Crystal	System	Functional	Remark	¹¹⁵In NQCC (C_Q) [MHz]
a-InGaZnO4 (low density, 5.53 g/cc)	In atom (bonded to 6 O; 3.74 Å from the defect) at an O vacancy (charge +2; the missing O was bonded to 2 In and 2 Zn; nearest metals In at 2.0 Å, Zn at 2.5 Å, In at 2.6 Å, Zn at 3.1 Å and Zn at 3.3 Å)	HSE06 on r²SCAN geometries	such values missed their lab check, which had only other elements; a learned potential made the glass; includes a lasting rearrangement of the glass	218